First-principles data

* ScAlPAs (Pmn21), (100) surface, 6.1 Å film: PET-MAD-S 1.6 (machine-learned potential) surface energy 0.7 J/m²
* ordered SnS1.5Se0.5 (#10), Cl_Se defect, 1 in 4: PBE+D3(BJ) lattice constant a 6.440 Å, lattice constant b 3.701 Å, mean distance from the doped site to its 3 nearest neighbours 2.759 Å, change in volume per atom 0.436 %
* Ni-Sn compound Ni3Sn4 (#12), (110) surface plane, 11.6 Å film: DFT (PBE) density of states within about 0.2 eV of the Fermi level 0.642 states/eV per atom
* CuTe, sheet: DFT (PBEsol) work function 4.5 eV